First-principles data

gas-phase ligand exchange Cu(Me-amd) + Al(CH3)3 → Cu(CH3) + Al(Me-amd)(CH3)2, Me-amd: N,N'-dimethylacetamidinate | ωB97X-D3(BJ) | reaction entropy ΔSr (298 K, 1 bar) -23.2 J/(mol K) | ZPE contribution to the enthalpy of reaction 4.3 kJ/mol
monoclinic hafnia, interstitial Fe, charge 0, spin 1, about C1 symmetry, nucleus: O with 1 Fe at 2.04 Å and 4 Hf at 2.16 to 2.32 Å, 2.04 Å from the atom with the most spin | PBEsol on HSE06 geometries | a_iso(¹⁷O) -6.76 MHz | anisotropic part b of the ¹⁷O hyperfine interaction (A∥ = a_iso + 2b) -0.72 MHz | ¹⁷O nuclear quadrupole coupling e²Qq/h -2.35 MHz | net spin within the atom's Voronoi cell 0.006 electrons
the reaction TaI4* → TaI3* + I* on Si-terminated TaSi2(10-12) | r2SCAN+rVV10//rev-vdW-DF2 (remark: this method puts whole depositions too far uphill; the surface itself rearranges) | reaction energy for separately adsorbed reactants and products -0.68 eV
vacancy-compensated Mg-doped Pca2₁ ZrO₂, Mg on 3.12% of cation sites and vacancies on 1.56% of O sites, (111) film, -1% biaxial strain, Zr₃₁MgO₆₃ SQS cell, homogeneous polarization switching with polar and spacer layers interchanged | HSE06 on r2SCAN+rVV10 geometries | calculated energy band gap (at the transition state) 5.35 eV
freestanding ZrO₂ membrane with (111) faces and 5 cation layers, derived from the polar oIII polymorph (Pca2_1), polar axis along c, each face with 1 extra O in peroxide form per 46 Å² surface cell | r2SCAN on r2SCAN+rVV10 geometries (remark: not checked against measurements; includes the effect of the field from its faces' net charge; it may have no barrier to the lower form; only metastable) | surface excess energy per unit area relative to the parent crystal and gaseous O₂ at 0 K, averaged over both sides 1.467 J/m² | relative energy ΔE taking the bulk m-phase (P21/c) and isolated O₂ at 0 K as zero 469.0 meV per cation | surface peroxide formation energy E_f per extra O atom (bare slab reference, O₂ reservoir, negative if favorable) 0.339 eV
ordered Hf₀.₅Zr₀.₅O₂ (space group Pc, no. 7), substitutional Mg on the Hf site, polar orthorhombic phase, Hf and Zr in alternate (001) planes, charge -1, spin 1/2, about C1 symmetry, nucleus: O with 2 Hf at 2.03 to 2.21 Å and 1 Zr at 2.17 Å, 2.6 Å from the atom with the most spin | PBEsol on HSE06 geometries | a_iso(¹⁷O) -9.56 MHz | anisotropic part b of the ¹⁷O hyperfine interaction (A∥ = a_iso + 2b) -18.1 MHz | ¹⁷O nuclear quadrupole coupling e²Qq/h 1.75 MHz | net spin within the atom's Voronoi cell 0.115 electrons
Cu at the coincidence-site interface formed by Ru(0001) and WC-structure TaN(0001) with N termination, 1 solute per 1.01 nm², 16:13 surface unit cell match, twist angle 13.9°, TaN strain 2.2% and 2.2% | PBEsol (remark: the same calculation in r2SCAN missed its lab check; an idealized interface, with no sites tried inside the TaN; the fracture surfaces are metastable) | Rice-Wang change in cleavage work per impurity atom (negative when embrittling), impurity left on the TaN side of the cleaved interface 0.33 eV
NaCl-type Al₀.₇₅Sc₀.₂₅N with zinc substituting for 12.5% of the cations and charge-balancing vacancies at 4.17% of the nitrogen positions, no applied stress, one SQS realization with cell contents Al₃₀Sc₁₂Zn₆N₄₆ | r2SCAN+rVV10 | V/N_cation 18.61 Å3